DFT results

## orthorhombic MgCa3S3O in Amm2
MACE-MPA-0 (machine-learned potential) results
remark: doubtful: the cell and its end members may not have kept one structure
mixing energy relative to Ca3MgO4 and Ca3MgS4 in the Cmmm structure: 61.88 meV/atom